Calculated properties

tetragonal RbHfON in P4/nmm, tetragonal, pair: N O by PET-MAD, in a cluster expansion on structures that the potential relaxed and DFT didn't => antisite fraction at 1000 K from an MLIP-based cluster expansion 0.0 %, chemical ordering energy from a cluster expansion fitted to a machine-learning potential 268 meV atom⁻¹
Cu16Se3S5 in P2, pair: S Se by PET-MAD, in a cluster expansion on structures that the potential relaxed and DFT didn't => antisite fraction at 1000 K from an MLIP-based cluster expansion 62.4 %, chemical ordering energy from a cluster expansion fitted to a machine-learning potential 0.0 meV atom⁻¹
ZrPtGe in F-43m, pair: Ge Zr by PET-MAD, in a cluster expansion on structures that the potential relaxed and DFT didn't => antisite fraction at 1000 K from an MLIP-based cluster expansion 0.0 %, chemical ordering energy from a cluster expansion fitted to a machine-learning potential 441 meV atom⁻¹
tetragonal Al₃SbP₂ in P4̄m2, tetragonal, pair: P Sb by PET-MAD, in a cluster expansion on structures that the potential relaxed and DFT didn't => antisite fraction at 1000 K from an MLIP-based cluster expansion 66.7 %, chemical ordering energy from a cluster expansion fitted to a machine-learning potential -5 meV atom⁻¹